DFT results

## Ge2NbTaZr2 (space group Immm, #71)
r2SCAN results
plasma energy ħω_p: 4.36 eV
r.m.s. Fermi speed: 5.63 ×10⁵ m/s
product of resistivity and mean free path: 15.5 ×10⁻¹⁶ Ω m²
lowest Drude plasma frequency: 3.48 eV
ωp,max: 4.77 eV
ρλ along the most favorable axis: 13.7 ×10⁻¹⁶ Ω m²

## Ag4Ba2In3Sn (space group P-4m2, #115)
r2SCAN results
plasma energy ħω_p: 4.04 eV
r.m.s. Fermi speed: 5.57 ×10⁵ m/s
product of resistivity and mean free path: 18.2 ×10⁻¹⁶ Ω m²
lowest Drude plasma frequency: 1.70 eV
ωp,max: 4.80 eV
ρλ along the most favorable axis: 13.0 ×10⁻¹⁶ Ω m²